Computed values

[PBE+rVV10L] B1 LuN, (001) surface, 4.7 Å film: ionization potential (IP) = 3.09 eV
[PET-OMAD-S+D3(BJ) (machine-learned potential)] ordered Cd0.5Zn0.5Cl2 (C2/m, #12): K0 = 28 GPa
[DFT (PBE)] TiMo2 (P2_1/m, #11), (010) surface, 4.4 Å film (remark: doubtful: it includes the strain energy of another functional's geometry): surface energy σ = 2.62 J/m2
[DFT (PBEsol)] scheelite SrWO4 (I4_1/a, #88), neutral W-site vacancy, 24-atom cell, from the pure elements (remark: doubtful: it includes the strain energy of another functional's geometry): energy of formation = 17.40 eV
[HSE06@PBE] YGaSe3 (P3m1, #156), sheet, 1 layer (remark: doubtful): ionization potential (IP) = 7.07 eV
[rev-vdW-DF2] orthorhombic Sb2Se3 (Pnma, #62), sheet, 2 layers: electron affinity = 4.48 eV [observed: Sb2Se3 (Pnma): electron affinity = 4.15 eV]
[PBE+D3(BJ)] Sn4S5Se3 (P1), Cl substituting for S (site 5 of 5), 1 in 10: ΔE_sub = -0.48 eV
[DFT-LDA] NiCu6 (C2/m, #12) (remark: doubtful: it includes the strain energy of another functional's geometry): formation energy = 0.04 eV/atom
[DFT-LDA] ScZrCo4 (F-43m, #216), neutral antisite Sc on the Co sublattice, 24-atom cell, from the pure elements (remark: doubtful: it includes the strain energy of another functional's geometry): energy of formation = 1.09 eV
[WC] zinc-blende AlP, (110) surface, 17.5 Å film: ionization potential (IP) = 5.50 eV
[MACE-MPA-0 (machine-learned potential)] Ga3AlGeO8 (Cm, #8), neutral O-site vacancy (site 5 of 8), 26-atom cell, from the pure elements: energy of formation = 6.12 eV
[SevenNet-0 (machine-learned potential)] SnSiO4 (P21): formation energy = -2.09 eV/atom
[DFT (PBEsol)] KFeCl4 (P21/c), neutral O interstitial, 24-atom cell: calculated maximum gap around the Fermi energy = 0.840 eV, calculated E_gap (HOMO-LUMO) = 0.840 eV
[r2SCAN meta-GGA] TaGeSi (P3_212, #153), (0001) surface, 13.4 Å film: density of states N(E) averaged over approximately EF ± 0.2 eV = 0.597 states/eV per atom
[DFT (PBE)] LiRh (P-6m2), (11-20) surface, 5.3 Å film (remark: doubtful: it includes the strain energy of another functional's geometry): surface energy σ = 1.65 J/m2
[DFT-LDA] CrB-type CaSi, (001) surface, 13.5 Å film: density of states N(E) averaged over approximately EF ± 0.2 eV = 0.254 states/eV per atom